r2SCAN predicts that amorphous-phase TiSi (non-spin-polarized) (remark: not checked against measurements; a learned potential made the glass; rough, from one cell) has a bulk modulus of 140 GPa. r2SCAN gives AuAl2 (Fm-3m) a bulk modulus (uniform strain with no internal relaxation) of 119 GPa. r2SCAN gives amorphous-phase W2C (non-spin-polarized) (remark: not checked against measurements; a learned potential made the glass; rough, from one cell) a bulk modulus of 310 GPa. r2SCAN gives Mo3Al (Pm-3n) a bulk modulus (uniform strain with no internal relaxation) of 235 GPa. r2SCAN gives WC (P-6m2) a bulk modulus (uniform strain with no internal relaxation) of 405 GPa. r2SCAN gives niobium metal (Nb) (Im-3m) a bulk modulus (uniform strain with no internal relaxation) of 174 GPa.